{"compound": "C at the coincidence interface of Mo(110) with Ti(0001)", "system": "one solute atom per 1.05 nm², matched at 15:14 surface cells, rotated by 0.4°, Ti strained by 1.4% and -0.6%", "method": "r2SCAN", "remark": "this method missed its lab check; an idealized interface, with no sites tried inside the Ti; the partner has distorted; the host has moments that may be an artifact", "effect of solute on work of separation, per solute atom, Rice-Wang (positive = cohesion-enhancing, negative = embrittling), Mo-side fracture surface carrying the solute [eV]": 1.17, "segregation-induced change in ideal work of fracture per unit area, solute ending up on the Mo fracture surface [J/m^2]": 0.18}
{"compound": "Cl_Si substitutional defect at the coincidence-site-lattice interface of Si-terminated CoSi₂(111) and Ru(0001)", "system": "one solute per 0.86 nm² of interface, lattice-matched at 7:13 surface cells with a 5.2° twist, mismatch strain of 2% and 2% taken up by Ru", "method": "RPBE", "remark": "the same calculation in r2SCAN missed its lab check; an idealized interface, with no sites tried inside the Ru; the conductor would break within itself first", "free-surface minus interface segregation energy per solute atom (Rice-Wang, negative = embrittling), with the solute on the CoSi₂ fracture surface [eV]": -3.05}
{"compound": "boron substituting for silicon at the Σ3 (112)[1-10] symmetric tilt grain boundary in fluorite CoSi₂", "system": "1 solute atom per 1.04 nm²", "method": "r2SCAN", "remark": "not checked against measurements; may not be fully relaxed; the fracture surfaces are metastable", "Rice-Wang change in work of separation per solute atom, solute left in its as-cleaved position (negative if embrittling) [eV]": -0.10, "Δ(2γ_int), solute left at its as-cleaved site [J/m^2]": -0.02, "E(solute at its as-cleaved free-surface site) − E(solute substituted in bulk CoSi₂) [eV]": -1.03}
{"compound": "interstitial F at the (101) twin boundary in C54 TiSi2", "system": "one solute atom per 0.80 nm², with a the shortest axis and c the longest", "method": "PBEsol", "remark": "not checked against measurements", "Rice-Wang change in work of separation per solute atom, solute left in its as-cleaved position (negative if embrittling) [eV]": -4.05}
{"compound": "Al-site Cu at the [1-10] symmetric tilt Σ3 (112) grain boundary in CsCl-type IrAl", "system": "1 solute atom per 0.88 nm²", "method": "r2SCAN", "remark": "not checked against measurements", "Rice-Wang change in work of separation per solute atom, solute at its most stable site on either fracture surface (negative if embrittling) [eV]": 1.02, "W_sep(segregated) − W_sep(clean), solute at the lowest-energy site on either fracture surface [J/m^2]": 0.19, "E_seg^FS (substitutional in bulk IrAl → lowest-energy site on either fracture surface, negative = bound) [eV]": 0.89}
{"compound": "Cl at the coincidence boundary between Rh (111) and TiN (001)", "system": "1.00 nm² of interface per solute atom, surface cell ratio 16:11, relative rotation 4.3°, residual TiN strain 2.4% / -0.8%", "method": "RPBE", "remark": "the same calculation in r2SCAN missed its lab check; an idealized interface, with no sites tried inside the TiN", "free-surface minus interface segregation energy per solute atom (Rice-Wang, negative = embrittling), with the solute on the TiN fracture surface [eV]": -3.54}
{"compound": "interstitial H at the coincidence interface of Si-terminated NiSi2(111) with Ti-terminated TiN(111)", "system": "0.88 nm² of interface per solute atom, surface cell ratio 7:12, relative rotation 10.9°, residual TiN strain -2.8% / -2.8%", "method": "r2SCAN", "remark": "this method missed its lab check; an idealized interface, with no sites tried inside the TiN; the conductor would break within itself first", "free-surface minus interface segregation energy per solute atom (Rice-Wang, negative = embrittling), with the solute on the TiN fracture surface [eV]": -0.97, "W_sep(segregated) − W_sep(clean) per unit area, solute on the TiN fracture surface [J/m^2]": -0.18}
{"compound": "hcp Ru (21-31) twin boundary, W segregant", "system": "1 solute atom per 0.93 nm²", "method": "RPBE", "remark": "only its sign in r2SCAN was checked against measurements", "Rice-Wang change in work of separation per solute atom, solute left in its as-cleaved position (negative if embrittling) [eV]": 0.50}
{"compound": "interstitial N at a Σ9 (221)[1-10] symmetric tilt grain boundary in CsCl-prototype NiAl", "system": "1 solute atom per 0.74 nm²", "method": "RPBE", "remark": "not checked against measurements; the cut leaves faces that lie above the crystal's plain ones", "Rice-Wang change in work of separation per solute atom, solute left in its as-cleaved position (negative if embrittling) [eV]": -0.18}
{"compound": "C solute at the Σ7(321)[-111] STGB of fcc Cu", "system": "1 solute atom per 0.96 nm²", "method": "r2SCAN", "remark": "only its sign was checked against measurements", "Rice-Wang change in work of separation per solute atom, solute at its most stable site on either fracture surface (negative if embrittling) [eV]": -0.04, "W_sep(segregated) − W_sep(clean), solute at the lowest-energy site on either fracture surface [J/m^2]": -0.01}
{"compound": "S substituting for W at the tetragonal WSi₂(110)/Ta-terminated WC-type TaN(0001) coincidence interface", "system": "0.71 nm² of interface per solute atom, surface cell ratio 4:9, relative rotation 0.2°, residual TaN strain 3.1% / 2.3%", "method": "r2SCAN", "remark": "this method missed its lab check; an idealized interface, with no sites tried inside the TaN; the host has moments that may be an artifact; the conductor would break within itself first", "free-surface minus interface segregation energy per solute atom (Rice-Wang, negative = embrittling), with the solute on the WSi₂ fracture surface [eV]": -3.23, "W_sep(segregated) − W_sep(clean) per unit area, solute on the WSi₂ fracture surface [J/m^2]": -0.73}
{"compound": "Ru at the metal/ceramic-type coincidence boundary joining Cu(111) to the Si-terminated (111) face of 3C-SiC", "system": "0.72 nm² of interface per solute atom, surface cell ratio 13:9, relative rotation 13.9°, residual SiC strain -1.4% / -1.4%", "method": "r2SCAN", "remark": "this method missed its lab check; an idealized interface, with no sites tried inside the SiC; the conductor would break within itself first; includes a transfer of charge that parted faces wouldn't have", "free-surface minus interface segregation energy per solute atom (Rice-Wang, negative = embrittling), with the solute on the SiC fracture surface [eV]": 0.03, "W_sep(segregated) − W_sep(clean) per unit area, solute on the SiC fracture surface [J/m^2]": 0.01}